{"compound": "bare W(110)", "system": "H2O adsorbed on a full inhibitor layer of CF3COOH (bound by CF3COOH → C2OF3* + O* + ½ H2; 3.4 per nm²), 1.48 nm² cell", "method": "r2SCAN+rVV10", "shortest distance from the molecule's O to the surface's W [Å]": 2.32, "shortest distance from the molecule's H to the surface's O [Å]": 2.01, "net Bader charge of the adsorbed molecule [e]": 0.06}